At the DFT-r2SCAN level, an O atom (bonded to 4 Zn; 3.74 Å from the defect) (the lower in coupling of 2 such) at an O vacancy (charge 0; the missing O was bonded to 4 Zn; nearest metals Zn at 1.5 Å, Zn at 1.5 Å, Zn at 1.9 Å, Zn at 2.4 Å and Zn at 3.4 Å) in non-crystalline Ga-Zn oxide of metal composition Ga:Zn = 1:5 (remark: such values missed their lab check; a learned potential made the glass) shows a ¹⁷O quadrupole coupling constant (C_Q) of -2.52 MHz and a η<sub>Q</sub> of 0.26. At the r²SCAN+rVV10//rev-vdW-DF2 level, RuCl4 on Ru/Si-terminated CsCl-type RuSi(110) precovered with 14.4 Si atoms per square nanometre (in-plane cell area 0.97 nm²) (remark: the same calculation in rev-vdW-DF2 missed its lab check on clean surfaces; may be bound too weakly, as this method favours another spin) shows an adsorption energy E<sub>ads</sub> (negative = bound) of -4.16 eV and a weakening of adsorption relative to the clean surface (positive if weaker) of 0.44 eV. At the PBEsol on r²SCAN+rVV10 geometries level, a (110) superlattice of rock-salt MgO and ZnO (3 and 1 cation planes in turn, stress-free, space group Pmmm, pseudocubic axes a ≤ b) (remark: this method missed its lab check) shows an optical dielectric constant along the a axis of 3.58, an ε<sub>∞</sub> along b of 3.58 and a high-frequency relative permittivity parallel to the c axis of 3.68. At the HSE06 ΔSCF on r²SCAN+rVV10 geometries level, a surface Al atom (bonded to 5 O, and to O of the adsorbate; 0.2 Å below the adsorbate-free surface's top heavy atom) beside intact adsorbed EtOH on bare alpha-Al<sub>2</sub>O<sub>3</sub> (1-102) (coverage = 0.82/nm2) shows a ΔBE(Al 2p3/2) vs. the substrate peak of 0.16 eV. According to HSE06-D3(BJ)//r²SCAN+rVV10, the etch step (*As)2(*AsF)InF → the surface without it + InF(g) (InF leaving; once the site has reacted with 1 F2) on bare InAs(110) (1.57 nm² cell) (remark: not checked against measurements; a higher saddle may lie on the way; a spin crossing wasn't calculated; it's only for a move to another site; the saddle may be that of another motion) has an effective activation energy E<sub>a</sub>,eff (largest uphill climb from any state to a later one, desorption included) of 2.60 eV. According to PBEsol on r²SCAN geometries, one impact of a neutral 50 eV Ar atom on hydroxylated monoclinic HfO2(-111), with 2.3 terminal OH, 2.3 bridging OH and 2.3 H2O per nm² (incident along the surface normal, on a trajectory passing 1.16 Å from the H atom 0.2 Å above the top and 1.18 Å from the O atom 0.3 Å below the top, substrate at 0 K) (remark: not checked against measurements; a longer run might end differently; one trajectory, not a mean) has an energy of the relaxed post-impact slab and all outgoing species at rest, relative to the initial slab plus the isolated projectile of 1.00 eV. At the DFT-r2SCAN level, Al-doped polar orthorhombic HfO<sub>2</sub> (Pca2₁) with Al on 12.5% of cation sites and charge-compensating vacancies on 3.12% of O sites (ε = -2% (biaxial), (001) film, Hf<sub>28</sub>Al<sub>4</sub>O<sub>62</sub> SQS supercell, uniform P reversal along the tetragonal-mediated path) (remark: not checked against measurements; a more distorted form of the stress-free polar phase is lower) shows an energy of the polarization-reversed state with respect to the starting state, for a fixed dopant arrangement of 16.9 meV per formula unit and a P<sub>sp</sub> (half the switching charge along c) of 39.3 μC/cm². At the LAK on r²SCAN geometries level, AlN (space group P63mc) doped with 1.3×10²¹ cm⁻³ C (2.78% of the Al sublattice) (neutral dopant superlattice, lattice fixed at the undoped r2SCAN value, C<sub>s</sub> site, without SOC) (remark: not checked against measurements; the conduction band edge is ill-defined) shows a shift upon doping of the lowest component of the split minority-spin CBM of -0.303 eV, a spectral weight of the lowest level of the split conduction band edge (minority spin) of 31 %, a change in energy with doping of the next-to-lowest level split from the bottom of the conduction band, for minority spin of -0.070 eV, a minority-spin spectral weight of the second-lowest CBM sublevel of 54 %, a shift upon doping of the third-lowest split CB-edge level, spin-minority of 0.806 eV and a spectral weight of the third-lowest level into which the conduction band edge splits, minority spin of 10 %. At the DFT-HSE06 level, a platinum-for-aluminum substitution (PtAl) in aluminum nitride (AlN) (charge 0, spin 3/2, about C3v symmetry, nucleus: Pt with 4 N at 2.09 to 2.10 Å, part of the defect and with the most spin) shows a local spin population from Voronoi analysis of 1.521 electrons, a s-projected spin magnetization within the atom's PAW sphere of -0.004 electrons, a net p-electron spin within the atom's projector augmented-wave sphere of 0.053 electrons and a d-projected spin magnetization within the atom's PAW sphere of 1.248 electrons. At the r²SCAN+rVV10 level, the clean ZrN(100) surface with an adsorbed Ta_5 cluster (most stable configuration found, no reaction with the surface) (remark: this method missed its lab check; the program warned about an electronic state) shows a per-atom dissociation energy of the supported cluster into isolated adatoms of 1.72 eV, an adatom detachment energy (one atom, final state an isolated adatom) of 1.62 eV, an energy per atom relative to the bulk metal of 1.77 eV, an energy released per atom on forming the adsorbed cluster from free gas-phase atoms (positive if exothermic) of 6.54 eV and an energy cost of dividing into two surface-bound clusters with 3 and 2 atoms of 2.89 eV. According to DFT-r2SCAN, an H atom (of a hydroxyl; nearest O at 0.983 and 1.88 Å; its O has Ga at 1.91 Å (which has 4 O), Ga at 1.93 Å (5 O)) at interstitial H (charge +1; as a hydroxyl; nearest metals Ga at 2.4 Å, Ga at 2.4 Å, Ga at 2.8 Å, Zn at 2.9 Å and Ga at 3.0 Å) in amorphous multicomponent oxide with In, Ga and Zn cations in a mole ratio of 1:4:1 (remark: such values missed their lab check, which had only other elements; a learned potential made the glass) has a ²H quadrupole coupling constant C_Q of 0.239 MHz and a η<sub>Q</sub> of 0.09. At the DFT-HSE06 level, a vacancy–hydrogen defect pair (V<sub>S</sub>–H<sub>i</sub>) in 2H-molybdenum(IV) sulfide (space group P6<sub>3</sub>/mmc) (2H polytype, at the measured lattice, charge +1, C3v symmetry, local vibrational mode: the highest of 2) shows a harmonic frequency of 1075 cm-1. According to r²SCAN+rVV10, 6-atom Nb cluster on α-cristobalite SiO<sub>2</sub>(101) with 4.9 F per 100 Å² (most stable configuration found, no reaction with the surface) (remark: this method missed its lab check; rests on an intact structure that is metastable against reacting with the surface) has a per-atom dissociation energy of the supported cluster into isolated adatoms of 3.61 eV, an adatom detachment energy (one atom, final state an isolated adatom) of 4.55 eV, an energy per atom relative to the bulk metal of 2.71 eV, an energy released per atom on forming the adsorbed cluster from free gas-phase atoms (positive if exothermic) of 4.05 eV, an energy cost of dividing into two surface-bound clusters with 4 and 2 atoms of 5.35 eV and an energy cost of dividing into two surface-bound clusters with 3 and 3 atoms of 5.39 eV. According to PBE0-D3(BJ)//ωB97X-D3(BJ), the reactant complex of the gas-phase addition MoO2(acac)2 + SiH2Cl2 → MoO(SiH2ClO)(acac)2Cl (singlet; acac: acetylacetonate) (remark: not checked against measurements) has a ΔH_298 with respect to the isolated reactants of -27.7 kJ/mol. According to TASK on r²SCAN geometries, InSb:Si (F-43m, N_Si = 4.5×10²⁰ cm⁻³, 3.12% of Sb sites) (periodic doping, neutral charge state, lattice vectors held at pristine r2SCAN+rVV10 values, SOC off) (remark: the same calculation in HSE06 missed its lab check) has a ΔE<sub>BM</sub> (pristine host, rigid-band model, equal hole density) of 0.407 eV, a rigid-band m*<sub>opt</sub> of the dopant-free host at matched hole concentration of 0.362 m_0 and an unscreened plasma frequency ħω_p (rigid-band model of the undoped host, same hole density) of 1.31 eV. At the HSE06 on r²SCAN geometries level, a Zn atom (bonded to 4 O; 2.79 Å from the defect) at an O vacancy (charge 0; the missing O was bonded to 1 In and 2 Ga; nearest metals Ga at 1.6 Å, In at 1.9 Å, Ga at 2.4 Å, Zn at 2.8 Å and In at 3.6 Å) in amorphous multicomponent oxide with In, Ga and Zn cations in a mole ratio of 1:2:1 (remark: such values missed their lab check; a learned potential made the glass) shows a C_Q(⁶⁷Zn) of 14.5 MHz. According to PBEsol at r²SCAN's lattice, Mg on Ga's site next to interstitial Li in zinc-blende GaAs (space group F-43m) (charge 0, C2v symmetry, local vibrational mode: the 2nd highest of 6) has a harmonic vibrational frequency (64-site supercell, single k-point) of 366 cm-1. According to LAK ΔSCF on r²SCAN geometries, an O atom (of a hydroxyl; neighbours Zn at 2.04 Å (which has 4 O), Zn at 2.14 Å (5 O), In at 2.21 Å (6 O); H at 1.015 Å; 1.01 Å from the defect) at interstitial H (charge -1; as a hydroxyl; nearest metals Zn at 2.3 Å, Zn at 2.5 Å, Zn at 2.7 Å, In at 2.7 Å and In at 2.7 Å) in amorphous In-Zn oxide (In:Zn = 1:3) (remark: a learned potential made the glass; it may ionize in a larger cell; metals trap two of the electrons, and in HSE06 such forms are almost never as stable as charge +1; without the cell's charged background, about 0.2 eV higher per unit of positive charge) has an O 1s core-level binding energy shift relative to the O average in the defect-free film of 0.95 eV. At the DFT-r2SCAN level, an O atom (bonded to 1 Ga and 3 Zn; 2.76 Å from the defect) at an O vacancy holding one H (charge -1; as H on metal; the missing O was bonded to 2 In and 1 Ga; nearest metals Ga at 2.0 Å, In at 2.4 Å, In at 2.4 Å, Zn at 3.1 Å and Ga at 3.1 Å) in amorphous multicomponent oxide with In, Ga and Zn cations in a mole ratio of 2:1:3 (remark: not checked against measurements; a learned potential made the glass; it may ionize in a larger cell; metals trap two of the electrons, and in HSE06 such forms are almost never as stable as charge +1; includes a lasting rearrangement of the glass; without the cell's charged background, about 0.2 eV higher per unit of positive charge; with the core hole its sign may differ) shows an initial-state contribution to the O 1s binding energy shift from the average over O atoms in the defect-free film of 0.35 eV and an initial-state contribution to the O 1s binding energy shift, referenced to the same atom with no defect present of 0.06 eV. According to transition-state theory on RPBE//r²SCAN+rVV10, the etch step *Ga + *NH2 + HF(g) + HF(g) → *Ga-F + HF(g) + NH3(g) (HF turning NH2 into NH3, with a second HF as the proton's relay) on GaN(0001), with NH2 on three in four of the top Ga atoms and NH3 on the rest (1.05 nm² cell) (remark: not checked against measurements; a barrierless path may exist; a higher saddle may lie on the way; the polar slab has an unscreened field; the saddle covers only a later part of the step) has a log10(k/s⁻¹) from the start of the reaction path at 25 °C of -18.5, a log10(k/s⁻¹) from the start of the reaction path at 250 °C of -5.2 and a log10(k/s⁻¹) from the start of the reaction path at 600 °C of 1.8. According to LAK on r²SCAN geometries, an O atom (bonded to 4 Zn; 3.68 Å from the defect) at an O vacancy (charge +2; the missing O was bonded to 3 In and 1 Zn; nearest metals In at 2.3 Å, In at 2.4 Å, In at 2.7 Å, Zn at 2.8 Å and Zn at 3.2 Å) in amorphous In-Zn oxide (In:Zn = 1:5) (remark: such values missed their lab check; a learned potential made the glass) has a ¹⁷O quadrupole coupling constant (C_Q) of -1.92 MHz. At the r²SCAN+rVV10 level, the band of the torsion of CH3 bonded to C (the higher in wavenumber of 2 such; one mode per cell) at the reacting site after the step SiH3(NiPr2) → SiH3* + NiPr2* on bare ruthenium (0001) substrate (simulation cell of 1.0 nm²) (remark: not checked against measurements; the product may have lower forms) shows an infrared intensity per cell for polarization perpendicular to the surface of 0.5 km/mol. At the HSE06 on r²SCAN geometries level, an O atom (bonded to 3 Ga; to 3 Ga and 1 Zn without the defect; 2.34 Å from the defect) at an O vacancy (charge 0; the missing O was bonded to 1 Ga and 3 Zn; nearest metals Zn at 1.5 Å, Ga at 2.2 Å, Zn at 2.4 Å, Zn at 2.6 Å and Ga at 3.1 Å) in amorphous multicomponent oxide with In, Ga and Zn cations in a mole ratio of 1:3:6 (remark: such values missed their lab check; a learned potential made the glass; it may ionize in a larger cell) shows a ¹⁷O quadrupole coupling constant (C_Q) of 6.15 MHz. According to DFT-HSE06, an added O atom (bonded to 1 Si at 1.60 Å and 1 Hf at 1.96 Å with an angle of 128°; 1.4 Å into the amorphous SiO2 from the interface) at interstitial O (charge -2; 1.4 Å into the amorphous SiO2 from the interface) in a stack of amorphous SiO<sub>2</sub> with an amorphous HfO<sub>2</sub> overlayer (remark: one small model of the interface; includes a wider rearrangement of the stack) has a net charge on O from ground-state IAO population analysis of -0.84 e. According to DFT-PBEsol, the band of the Zn-C stretch of CH2 bonded to C and Zn (one mode per cell) at the reacting site after the step ZnEt2 → ZnEt* + Et* on bare molybdenum (110) substrate (simulation cell of 1.1 nm²) (remark: the product may have lower forms) has an average interatomic distance in the bonds that stretch of 1.964 Å. At the PBEsol on r²SCAN+rVV10 geometries level, a ferroelectric o-phase (Pca21) ZrO<sub>2</sub> (001) layer between two grounded W (110) contacts (8 cation planes thick, bcc W strained to fit the film, abrupt single-domain model, polarization counted from cubic fluorite, with 1/2 F added for each outermost cation at its top interface, at the top electrode) (remark: the same calculation in r2SCAN+rVV10 missed its lab check; includes any change in the interface's bonding) shows a change in electron barrier height on polarisation reversal (pointing away from the electrode minus towards it) of -0.42 eV. At the DFT-HSE06 level, the Si_2Ge≡Ge• dangling bond with added F, near the SiO<sub>2</sub>/relaxed Si<sub>0.5</sub>Ge<sub>0.5</sub>(001) interface (at a depth of 0.9 Å in the Si<sub>0.5</sub>Ge<sub>0.5</sub> from interface 1) (remark: one site in one model; the passivant doesn't stay bonded at the defect; the defect moves or rebonds away from this site) shows a spin-only total magnetic moment of the supercell, charge state -2 of 0.00 μB, a d(F–Si), shortest bond of the F atom, q = -2 of 1.648 Å and an intrinsic atomic orbital (IAO) partial charge of F in charge state -2 of -0.57 e. According to TASK, interstitial H near the interface of amorphous Al2O3 on SnO(001) (distance 0.0 Å into SnO from interface 1, bonding: 1 O at q = +1, 1 Sn at q = -1) (remark: one site in one model; one charge is only metastable; includes a wider rearrangement of the stack; the H stays a proton, with its electrons on the stack's own atoms; the same calculation in HSE06 missed its lab check) has a trap energy E<sub>T</sub> − E<sub>V</sub> for the +1/0 transition, with respect to the SnO valence band of 0.72 eV. According to LAK on r²SCAN geometries, a Zn atom (bonded to 4 O and 1 H; to 4 O without the defect; 2.11 Å from the defect) at interstitial H (charge -1; as H on metal; nearest metals Ga at 1.5 Å, Zn at 2.1 Å, Ga at 2.7 Å, Zn at 2.9 Å and Ga at 3.1 Å) in non-crystalline Ga-Zn oxide of metal composition Ga:Zn = 1:1 (remark: such values missed their lab check; a learned potential made the glass; usually not the lowest form at this charge; includes a lasting rearrangement of the glass) has a C_Q(⁶⁷Zn) of -24.2 MHz. According to DFT-r2SCAN, an O atom (bonded to 3 Ga; 3.84 Å from the defect) at an O vacancy holding two H (charge 0; as two H on metals; the missing O was bonded to 3 Ga; nearest metals Ga at 1.9 Å, Ga at 2.2 Å, Ga at 2.6 Å, Ga at 2.7 Å and Ga at 2.9 Å) in glassy Ga<sub>2</sub>O<sub>3</sub> (remark: not checked against measurements; a learned potential made the glass; with the core hole its sign may differ) has an initial-state contribution to the O 1s binding energy shift from the average over O atoms in the defect-free film of -0.11 eV and an initial-state contribution to the O 1s binding energy shift, referenced to the same atom with no defect present of 0.02 eV. At the ωB97M-V/C-PCM//B3LYP-D4 level, the aqueous cleavage of the Ge-O bond of Ge(OH)3-OGe(OH)3 (a cluster model of GeO2) by acid hydrolysis with H3O⁺ (6 further explicit waters, etchant at 1 mol/L, associative path) (remark: this method missed its lab check; the change with temperature is unreliable; probably too high, as the hydronium must stay beside the bond) shows a log10 of the reaction rate per bond in 1/s from the Eyring equation at 80 °C with 1 M etchant of 2.9 and a log10 of the reaction rate per bond in 1/s from the Eyring equation at 160 °C with 1 M etchant of 2.5. At the PBE0-D3(BJ)//ωB97X-D3(BJ) level, the formation of MoO<sub>2</sub>(GeH<sub>2</sub>Cl)Cl from MoO<sub>2</sub>Cl<sub>2</sub> and GeH<sub>2</sub> via gas-phase insertion (remark: the same calculation in ωB97M-V missed its lab check on activation energies) shows an enthalpy of the singlet transition state for step 2 of 2 relative to the separated reactants at 298 K of -140.4 kJ/mol.